Relaxed structures from a DFT study of SiH4 adsorbed on Si-terminated tetragonal MoSi2(112) precovered with 9.7 CO per nm²

They can include metastable forms and reference structures, such as a clean host or a free molecule. Learned potentials proposed many of the starting structures, and made any amorphous part.

A slab (C12H4Mo24O12Si61), relaxed in rev-vdW-DF2 with the first 48 atoms held:
113
Lattice="12.8556 0 0 -3.222 9.6417 0 0 0 27.5" pbc="T T F"
Si 3.178 3.18 6
Si 9.606 3.18 6
Si -0.039 6.394 6
Si 6.389 6.394 6
Si 3.172 9.608 6
Si 9.6 9.608 6
Si 5.609 2.397 6.673
Si 12.036 2.397 6.673
Si 2.392 5.611 6.673
Si 8.82 5.611 6.673
Si -0.825 8.825 6.673
Si 5.603 8.825 6.673
Mo 1.581 1.583 7.321
Mo 8.009 1.583 7.321
Mo 4.793 4.797 7.321
Mo 11.22 4.797 7.321
Mo 1.576 8.011 7.321
Mo 8.004 8.011 7.321
Si 3.982 0.769 7.968
Si 10.41 0.769 7.968
Si 0.765 3.983 7.968
Si 7.193 3.983 7.968
Si 3.977 7.197 7.968
Si 10.404 7.197 7.968
Si 3.196 3.199 8.641
Si 9.624 3.199 8.641
Si -0.02 6.413 8.641
Si 6.407 6.413 8.641
Si 3.191 9.627 8.641
Si 9.619 9.627 8.641
Mo 5.597 2.385 9.289
Mo 12.024 2.385 9.289
Mo 2.38 5.599 9.289
Mo 8.808 5.599 9.289
Mo -0.836 8.813 9.289
Mo 5.591 8.813 9.289
Si 1.57 1.571 9.937
Si 7.997 1.571 9.937
Si 4.781 4.785 9.937
Si 11.209 4.785 9.937
Si 1.564 7.999 9.937
Si 7.992 7.999 9.937
Si 4 0.787 10.609
Si 10.428 0.787 10.609
Si 0.784 4.001 10.609
Si 7.212 4.001 10.609
Si 3.995 7.215 10.609
Si 10.423 7.215 10.609
Mo 3.177 3.168 11.343
Mo 9.64 3.172 11.307
Mo -0.009 6.401 11.303
Mo 6.378 6.383 11.273
Mo 3.176 9.631 11.301
Mo 9.587 9.608 11.277
Si 2.504 5.518 11.807
Si 5.604 2.435 11.917
Si 12.028 2.39 11.93
Si -0.876 8.817 11.934
Si 5.569 8.806 11.876
Si 8.851 5.589 11.962
Si 7.98 7.946 12.54
Si 1.489 8.23 12.47
Si 8.048 1.567 12.616
Si -1.614 4.86 12.622
Si 1.504 1.528 12.67
Si 4.763 4.758 12.878
Mo 7.318 3.949 13.194
Mo -2.402 7.267 13.248
Mo 4.02 0.832 13.338
Mo 10.419 0.825 13.286
Mo 0.752 4.009 13.317
Mo 3.937 7.293 13.379
Si 6.419 0.015 13.838
Si 9.654 3.227 13.838
Si 1.57 6.341 13.784
Si 2.961 3.057 13.942
Si 6.694 6.239 13.851
Si 9.405 9.418 13.851
Si 6.12 8.476 14.415
Si 5.647 2.618 14.505
Si -0.575 2.267 14.633
Si -0.586 6.177 14.585
Si -0.869 8.876 14.738
C 4.307 3.883 14.877
C 9.564 6.885 15.018
C 0.437 0.787 15.17
C 7.677 4.09 15.17
C 3.215 7.51 15.243
C 4.097 0.728 15.345
C 10.133 0.944 15.276
C 1.098 4.013 15.295
C 6.711 1.299 15.433
C 10.989 3.513 15.418
Si 5.021 6.237 15.456
O 1.561 0.425 15.807
O 4.339 4.781 15.934
O 9.089 6.771 16.069
C -0.348 7.426 16.113
O 7.807 4.161 16.327
O 2.674 7.757 16.268
C 5.834 7.765 16.325
O 10.047 1.057 16.434
O 1.295 4.062 16.444
O 10.869 4.21 16.376
O 4.207 0.752 16.507
O 7.271 1.08 16.456
O -0.139 7.49 17.273
O 6.117 8.138 17.412
H 9.115 9.05 17.774
H -0.199 1.809 17.961
Si -0.105 0.509 18.691
H 1.302 0.291 19.127
H 11.842 0.542 19.869

A slab (C12H4Mo24O12Si61), relaxed in rev-vdW-DF2 with the first 48 atoms held:
113
Lattice="12.8556 0 0 -3.222 9.6417 0 0 0 27.5" pbc="T T F"
Si 3.178 3.18 6
Si 9.606 3.18 6
Si -0.039 6.394 6
Si 6.389 6.394 6
Si 3.172 9.608 6
Si 9.6 9.608 6
Si 5.609 2.397 6.673
Si 12.036 2.397 6.673
Si 2.392 5.611 6.673
Si 8.82 5.611 6.673
Si -0.825 8.825 6.673
Si 5.603 8.825 6.673
Mo 1.581 1.583 7.321
Mo 8.009 1.583 7.321
Mo 4.793 4.797 7.321
Mo 11.22 4.797 7.321
Mo 1.576 8.011 7.321
Mo 8.004 8.011 7.321
Si 3.982 0.769 7.968
Si 10.41 0.769 7.968
Si 0.765 3.983 7.968
Si 7.193 3.983 7.968
Si 3.977 7.197 7.968
Si 10.404 7.197 7.968
Si 3.196 3.199 8.641
Si 9.624 3.199 8.641
Si -0.02 6.413 8.641
Si 6.407 6.413 8.641
Si 3.191 9.627 8.641
Si 9.619 9.627 8.641
Mo 5.597 2.385 9.289
Mo 12.024 2.385 9.289
Mo 2.38 5.599 9.289
Mo 8.808 5.599 9.289
Mo -0.836 8.813 9.289
Mo 5.591 8.813 9.289
Si 1.57 1.571 9.937
Si 7.997 1.571 9.937
Si 4.781 4.785 9.937
Si 11.209 4.785 9.937
Si 1.564 7.999 9.937
Si 7.992 7.999 9.937
Si 4 0.787 10.609
Si 10.428 0.787 10.609
Si 0.784 4.001 10.609
Si 7.212 4.001 10.609
Si 3.995 7.215 10.609
Si 10.423 7.215 10.609
Mo 3.177 3.168 11.343
Mo 9.64 3.172 11.307
Mo -0.009 6.401 11.303
Mo 6.378 6.383 11.273
Mo 3.176 9.631 11.301
Mo 9.586 9.608 11.277
Si 2.504 5.519 11.807
Si 5.604 2.435 11.917
Si 12.028 2.39 11.93
Si -0.876 8.817 11.934
Si 5.57 8.806 11.876
Si 8.851 5.589 11.962
Si 7.98 7.946 12.54
Si 1.489 8.23 12.47
Si 8.049 1.567 12.616
Si -1.614 4.86 12.623
Si 1.504 1.528 12.67
Si 4.763 4.758 12.878
Mo 7.319 3.95 13.194
Mo -2.402 7.267 13.248
Mo 4.021 0.832 13.338
Mo 10.419 0.825 13.287
Mo 0.753 4.009 13.317
Mo 3.937 7.294 13.38
Si 6.419 0.015 13.837
Si 9.653 3.225 13.839
Si 1.57 6.342 13.784
Si 9.406 9.418 13.85
Si 2.961 3.056 13.942
Si 6.694 6.24 13.851
Si 6.12 8.476 14.415
Si 5.647 2.618 14.505
Si -0.574 2.268 14.633
Si -0.587 6.176 14.585
Si -0.868 8.876 14.737
C 4.308 3.883 14.877
C 9.564 6.889 15.02
C 0.438 0.787 15.168
C 7.678 4.093 15.169
C 3.216 7.51 15.243
C 4.099 0.727 15.345
C 10.141 0.939 15.278
C 1.099 4.015 15.294
C 6.715 1.3 15.431
C 10.989 3.513 15.418
Si 5.021 6.237 15.456
O 1.562 0.425 15.805
O 4.34 4.781 15.934
O 9.089 6.777 16.071
C -0.348 7.425 16.113
O 7.808 4.164 16.326
O 2.674 7.758 16.268
C 5.837 7.763 16.325
O 10.059 1.049 16.437
O 1.296 4.065 16.444
O 10.868 4.212 16.375
O 4.21 0.75 16.507
O 7.279 1.083 16.452
O -0.139 7.489 17.273
O 6.125 8.133 17.412
H 9.145 9.062 17.806
H -0.171 1.824 17.95
Si -0.043 0.534 18.692
H 1.38 0.326 19.078
H 11.948 0.581 19.903

A slab (C12H4Mo24O12Si61), relaxed in rev-vdW-DF2 with the first 48 atoms held:
113
Lattice="12.8556 0 0 -3.222 9.6417 0 0 0 27.5" pbc="T T F"
Si 3.178 3.18 6
Si 9.606 3.18 6
Si -0.039 6.394 6
Si 6.389 6.394 6
Si 3.172 9.608 6
Si 9.6 9.608 6
Si 5.609 2.397 6.673
Si 12.036 2.397 6.673
Si 2.392 5.611 6.673
Si 8.82 5.611 6.673
Si -0.825 8.825 6.673
Si 5.603 8.825 6.673
Mo 1.581 1.583 7.321
Mo 8.009 1.583 7.321
Mo 4.793 4.797 7.321
Mo 11.22 4.797 7.321
Mo 1.576 8.011 7.321
Mo 8.004 8.011 7.321
Si 3.982 0.769 7.968
Si 10.41 0.769 7.968
Si 0.765 3.983 7.968
Si 7.193 3.983 7.968
Si 3.977 7.197 7.968
Si 10.404 7.197 7.968
Si 3.196 3.199 8.641
Si 9.624 3.199 8.641
Si -0.02 6.413 8.641
Si 6.407 6.413 8.641
Si 3.191 9.627 8.641
Si 9.619 9.627 8.641
Mo 5.597 2.385 9.289
Mo 12.024 2.385 9.289
Mo 2.38 5.599 9.289
Mo 8.808 5.599 9.289
Mo -0.836 8.813 9.289
Mo 5.591 8.813 9.289
Si 1.57 1.571 9.937
Si 7.997 1.571 9.937
Si 4.781 4.785 9.937
Si 11.209 4.785 9.937
Si 1.564 7.999 9.937
Si 7.992 7.999 9.937
Si 4 0.787 10.609
Si 10.428 0.787 10.609
Si 0.784 4.001 10.609
Si 7.212 4.001 10.609
Si 3.995 7.215 10.609
Si 10.423 7.215 10.609
Mo 12.834 0.009 11.291
Mo 3.205 3.18 11.31
Mo 9.59 3.159 11.305
Mo -0.052 6.411 11.328
Mo 6.404 6.406 11.306
Mo 3.177 9.608 11.331
Si 8.903 5.526 11.805
Si 2.386 5.577 11.837
Si 5.583 2.392 11.943
Si 12.027 2.429 11.864
Si -0.842 8.8 11.911
Si 5.549 8.831 11.909
Si 7.994 8.22 12.408
Si 1.562 1.611 12.645
Si 4.816 4.822 12.614
Si 8.041 1.596 12.672
Si 11.21 4.814 12.732
Si 1.521 7.992 12.704
Mo 0.781 4.008 13.151
Mo 10.304 7.248 13.222
Mo 4.01 0.788 13.332
Mo 7.216 4.019 13.35
Mo 10.478 0.851 13.357
Mo 4.024 7.216 13.388
Si 7.809 6.388 13.779
Si 3.173 9.616 13.845
Si 9.638 3.29 13.909
Si 9.576 9.621 13.898
Si 3.004 3.212 14.048
Si -0.082 6.387 14.001
Si 2.163 5.751 14.359
Si 6.241 8.238 14.377
Si -1.058 9.026 14.479
Si -0.571 2.481 14.568
Si 5.548 2.526 14.559
Si 5.519 5.758 14.934
C 9.972 6.657 15.107
C 3.924 0.71 15.344
C 10.028 0.818 15.329
C 7.618 3.97 15.327
C 3.551 7.762 15.257
C 4.252 3.571 15.351
C 6.653 1.24 15.467
C 10.889 3.446 15.574
C -0.332 7.625 15.64
O 4.625 4.742 15.972
C 0.471 2.075 16.11
C 6.27 7.241 16.096
C 2.028 5.396 16.208
O 9.787 6.384 16.224
O 3.309 7.938 16.389
O 3.944 0.67 16.511
O 9.899 0.841 16.483
O 7.142 1.022 16.524
O 7.798 3.969 16.475
O 10.742 3.863 16.671
O -0.194 7.381 16.794
H 9.261 9.077 16.863
O 1.053 2.14 17.098
O 6.649 7.331 17.219
O 1.813 5.141 17.303
Si 9.481 8.952 18.346
H -1.918 9.152 18.589
H 9.043 7.612 18.806
H 11.925 0.395 19.006

A slab (C12H4Mo24O12Si61), relaxed in rev-vdW-DF2 with the first 48 atoms held:
113
Lattice="12.8556 0 0 -3.222 9.6417 0 0 0 27.5" pbc="T T F"
Si 3.178 3.18 6
Si 9.606 3.18 6
Si -0.039 6.394 6
Si 6.389 6.394 6
Si 3.172 9.608 6
Si 9.6 9.608 6
Si 5.609 2.397 6.673
Si 12.036 2.397 6.673
Si 2.392 5.611 6.673
Si 8.82 5.611 6.673
Si -0.825 8.825 6.673
Si 5.603 8.825 6.673
Mo 1.581 1.583 7.321
Mo 8.009 1.583 7.321
Mo 4.793 4.797 7.321
Mo 11.22 4.797 7.321
Mo 1.576 8.011 7.321
Mo 8.004 8.011 7.321
Si 3.982 0.769 7.968
Si 10.41 0.769 7.968
Si 0.765 3.983 7.968
Si 7.193 3.983 7.968
Si 3.977 7.197 7.968
Si 10.404 7.197 7.968
Si 3.196 3.199 8.641
Si 9.624 3.199 8.641
Si -0.02 6.413 8.641
Si 6.407 6.413 8.641
Si 3.191 9.627 8.641
Si 9.619 9.627 8.641
Mo 5.597 2.385 9.289
Mo 12.024 2.385 9.289
Mo 2.38 5.599 9.289
Mo 8.808 5.599 9.289
Mo -0.836 8.813 9.289
Mo 5.591 8.813 9.289
Si 1.57 1.571 9.937
Si 7.997 1.571 9.937
Si 4.781 4.785 9.937
Si 11.209 4.785 9.937
Si 1.564 7.999 9.937
Si 7.992 7.999 9.937
Si 4 0.787 10.609
Si 10.428 0.787 10.609
Si 0.784 4.001 10.609
Si 7.212 4.001 10.609
Si 3.995 7.215 10.609
Si 10.423 7.215 10.609
Mo 3.17 3.176 11.328
Mo 9.637 3.172 11.304
Mo -0.032 6.389 11.284
Mo 6.409 6.398 11.259
Mo 3.166 9.627 11.315
Mo 9.584 9.623 11.27
Si 5.603 2.413 11.935
Si 12.038 2.408 11.939
Si 2.43 5.593 11.897
Si -0.833 8.819 11.914
Si 5.59 8.834 11.869
Si 8.836 5.603 11.981
Si 7.985 7.96 12.549
Si 8.029 1.57 12.622
Si 11.223 4.844 12.607
Si 1.527 1.54 12.659
Si 1.524 8.012 12.653
Si 4.744 4.733 12.83
Mo 7.28 3.975 13.193
Mo 4.068 7.231 13.17
Mo -2.411 7.295 13.197
Mo 4.034 0.783 13.33
Mo 10.427 0.84 13.276
Mo 0.806 4.085 13.341
Si 9.609 3.236 13.846
Si 6.492 6.264 13.808
Si 3.008 3.053 13.938
Si 9.397 9.42 13.853
Si 3.229 9.499 13.868
Si -0.279 6.307 14.083
Si 2.067 6.359 14.433
Si 6.003 8.49 14.422
Si 5.676 2.566 14.515
Si -0.578 2.331 14.588
Si -0.902 8.98 14.696
C 4.357 3.837 14.902
C 9.673 6.799 15.006
C 0.447 0.861 15.121
C 7.601 4.144 15.179
C 4.162 0.689 15.332
C 10.211 0.893 15.283
C 1.063 4.003 15.337
C 6.779 1.232 15.37
C 10.98 3.531 15.421
Si 4.526 6.454 15.553
O 1.564 0.524 15.783
C -0.368 7.439 15.81
O 4.41 4.788 15.869
O 9.251 6.631 16.065
C 5.955 7.632 16.235
O 7.714 4.209 16.335
C 2.794 6.913 16.326
O 7.373 1.025 16.381
O 10.177 0.962 16.445
O 10.838 4.154 16.417
O 4.261 0.682 16.496
O 1.193 3.972 16.496
O -0.494 7.175 16.96
O 2.334 7.554 17.208
O 6.483 7.816 17.284
H 9.325 8.925 17.757
H -0.156 1.695 18.002
Si 0.099 0.386 18.674
H 1.551 0.268 18.983
H 12.151 0.314 19.924

A slab (C12H4Mo24O12Si61), relaxed in rev-vdW-DF2 with the first 48 atoms held:
113
Lattice="12.8556 0 0 -3.222 9.6417 0 0 0 27.5" pbc="T T F"
Si 3.178 3.18 6
Si 9.606 3.18 6
Si -0.039 6.394 6
Si 6.389 6.394 6
Si 3.172 9.608 6
Si 9.6 9.608 6
Si 5.609 2.397 6.673
Si 12.036 2.397 6.673
Si 2.392 5.611 6.673
Si 8.82 5.611 6.673
Si -0.825 8.825 6.673
Si 5.603 8.825 6.673
Mo 1.581 1.583 7.321
Mo 8.009 1.583 7.321
Mo 4.793 4.797 7.321
Mo 11.22 4.797 7.321
Mo 1.576 8.011 7.321
Mo 8.004 8.011 7.321
Si 3.982 0.769 7.968
Si 10.41 0.769 7.968
Si 0.765 3.983 7.968
Si 7.193 3.983 7.968
Si 3.977 7.197 7.968
Si 10.404 7.197 7.968
Si 3.196 3.199 8.641
Si 9.624 3.199 8.641
Si -0.02 6.413 8.641
Si 6.407 6.413 8.641
Si 3.191 9.627 8.641
Si 9.619 9.627 8.641
Mo 5.597 2.385 9.289
Mo 12.024 2.385 9.289
Mo 2.38 5.599 9.289
Mo 8.808 5.599 9.289
Mo -0.836 8.813 9.289
Mo 5.591 8.813 9.289
Si 1.57 1.571 9.937
Si 7.997 1.571 9.937
Si 4.781 4.785 9.937
Si 11.209 4.785 9.937
Si 1.564 7.999 9.937
Si 7.992 7.999 9.937
Si 4 0.787 10.609
Si 10.428 0.787 10.609
Si 0.784 4.001 10.609
Si 7.212 4.001 10.609
Si 3.995 7.215 10.609
Si 10.423 7.215 10.609
Mo 3.204 3.181 11.242
Mo 12.838 0.011 11.303
Mo 9.599 3.16 11.307
Mo -0.047 6.434 11.328
Mo 6.406 6.403 11.311
Mo 3.179 9.607 11.327
Si 8.909 5.52 11.818
Si 12.018 2.424 11.928
Si 2.404 5.545 11.861
Si -0.847 8.805 11.937
Si 5.551 8.831 11.917
Si 5.553 2.394 11.95
Si 8.003 8.203 12.405
Si 1.614 1.666 12.599
Si 4.808 4.803 12.619
Si 8.045 1.598 12.668
Si 11.234 4.835 12.725
Si 1.552 8.01 12.666
Mo 0.767 4.024 13.122
Mo 10.301 7.235 13.232
Mo 4.008 0.772 13.342
Mo 10.445 0.812 13.325
Mo 7.228 4.008 13.324
Mo 4.009 7.205 13.392
Si 7.787 6.377 13.787
Si 3.185 9.63 13.829
Si 9.717 3.257 13.875
Si -0.042 6.383 13.938
Si 9.551 9.629 13.909
Si 2.211 5.64 14.387
Si 6.23 8.23 14.375
Si 5.512 2.558 14.505
Si -1.084 9.066 14.481
Si 2.643 2.968 14.627
Si -0.321 2.387 14.66
Si 5.504 5.741 14.947
C 9.974 6.653 15.126
C 3.536 7.792 15.249
C 10.044 0.846 15.306
C 4.237 3.572 15.321
C 7.724 3.947 15.282
C 4.021 0.643 15.352
C 6.65 1.31 15.444
C 11.154 3.398 15.601
C -0.338 7.649 15.561
C 1.222 2.295 15.976
O 4.627 4.718 15.99
C 6.242 7.239 16.109
O 9.788 6.372 16.24
C 2.049 5.44 16.256
O 7.928 3.95 16.428
O 3.29 7.986 16.377
O 4.079 0.543 16.514
O 9.908 0.888 16.459
O 7.147 1.096 16.495
H 9.318 9.247 16.597
O 10.963 3.868 16.657
O -0.218 7.309 16.695
O 1.249 2.345 17.163
O 6.599 7.345 17.235
O 1.857 5.286 17.374
Si 9.582 9.192 18.084
H -1.797 9.255 18.268
H 9.037 7.914 18.606
H 12.134 0.724 18.704

A slab (C12Mo24O12Si60), relaxed in rev-vdW-DF2 with the first 48 atoms held:
108
Lattice="12.8556 0 0 -3.222 9.6417 0 0 0 27.5" pbc="T T F"
Si 3.178 3.18 6
Si 9.606 3.18 6
Si -0.039 6.394 6
Si 6.389 6.394 6
Si 3.172 9.608 6
Si 9.6 9.608 6
Si 5.609 2.397 6.673
Si 12.036 2.397 6.673
Si 2.392 5.611 6.673
Si 8.82 5.611 6.673
Si -0.825 8.825 6.673
Si 5.603 8.825 6.673
Mo 1.581 1.583 7.321
Mo 8.009 1.583 7.321
Mo 4.793 4.797 7.321
Mo 11.22 4.797 7.321
Mo 1.576 8.011 7.321
Mo 8.004 8.011 7.321
Si 3.982 0.769 7.968
Si 10.41 0.769 7.968
Si 0.765 3.983 7.968
Si 7.193 3.983 7.968
Si 3.977 7.197 7.968
Si 10.404 7.197 7.968
Si 3.196 3.199 8.641
Si 9.624 3.199 8.641
Si -0.02 6.413 8.641
Si 6.407 6.413 8.641
Si 3.191 9.627 8.641
Si 9.619 9.627 8.641
Mo 5.597 2.385 9.289
Mo 12.024 2.385 9.289
Mo 2.38 5.599 9.289
Mo 8.808 5.599 9.289
Mo -0.836 8.813 9.289
Mo 5.591 8.813 9.289
Si 1.57 1.571 9.937
Si 7.997 1.571 9.937
Si 4.781 4.785 9.937
Si 11.209 4.785 9.937
Si 1.564 7.999 9.937
Si 7.992 7.999 9.937
Si 4 0.787 10.609
Si 10.428 0.787 10.609
Si 0.784 4.001 10.609
Si 7.212 4.001 10.609
Si 3.995 7.215 10.609
Si 10.423 7.215 10.609
Mo 3.203 3.182 11.24
Mo 12.838 0.01 11.303
Mo 9.6 3.16 11.307
Mo -0.047 6.436 11.327
Mo 6.406 6.403 11.312
Mo 3.18 9.606 11.325
Si 8.91 5.52 11.821
Si 12.019 2.426 11.927
Si 2.404 5.546 11.864
Si -0.846 8.803 11.937
Si 5.55 8.829 11.918
Si 5.552 2.395 11.953
Si 8.003 8.204 12.41
Si 1.621 1.673 12.606
Si 4.806 4.802 12.621
Si 8.046 1.593 12.671
Si 11.231 4.837 12.725
Si 1.551 8.011 12.664
Mo 0.767 4.024 13.12
Mo 10.305 7.237 13.24
Mo 4.011 0.768 13.342
Mo 10.452 0.815 13.333
Mo 7.227 4.007 13.323
Mo 4.004 7.207 13.398
Si 7.782 6.374 13.784
Si 3.184 9.63 13.825
Si 12.793 0.011 13.878
Si 9.699 3.244 13.868
Si -0.059 6.383 13.936
Si 2.2 5.637 14.393
Si 6.222 8.238 14.377
Si 5.508 2.557 14.509
Si -1.075 9.069 14.489
Si -0.346 2.421 14.667
Si 2.619 2.969 14.656
Si 5.499 5.743 14.952
C 9.914 6.828 15.178
C 10.139 0.836 15.335
C 4.23 3.571 15.32
C 7.727 3.973 15.28
C 3.535 7.785 15.259
C 4.046 0.642 15.351
C 6.684 1.318 15.422
C 11.123 3.487 15.543
C -0.324 7.661 15.572
C 1.191 2.239 15.996
O 4.622 4.716 15.992
C 6.262 7.236 16.109
C 2.035 5.42 16.261
O 9.692 6.68 16.309
O 7.239 1.117 16.448
O 7.941 3.993 16.423
O 3.292 7.985 16.385
O 4.119 0.539 16.512
O 10.064 0.869 16.493
O 10.942 4.054 16.556
O -0.19 7.322 16.703
O 1.221 2.181 17.179
O 6.67 7.334 17.217
O 1.842 5.26 17.378
